First-principles data

formula	system	functional	remark	result
the Ti-terminated C49 TiSi2(010) / 4 atomic planes of hcp Ru(0001) / Ti-terminated C49 TiSi2(010) junction	listed from the bottom up, matched at 6:12:6 surface cells, strained by up to 2.4%, each crystal's close-packed rows turned from the last one's by 13° then 13°	RPBE	the same calculation in r2SCAN missed its lab check; an idealized interface	ideal work of adhesion between the ruthenium layer and the TiSi2 above it 3.36 J m⁻²
HfO2 (amorphous)	reaction Hf-O + CH3OH → Hf-OCH3 + H-O of one molecule with one Hf-O bond, at one 2.17 Å bond picked as typical, with the attacked Hf bonded to 7 O, and the leaving O to 4 Hf at angles of 101°, 106° and 130° to the bond	r2SCAN+rVV10	this method missed its lab check on reaction energies; a learned potential made the glass; other bonds change too; the search is unsure in glasses with a metal; the attacked bond doesn't fully break	reaction energy ΔE referenced to the isolated molecule and the bare glass, negative if favorable 2.79 eV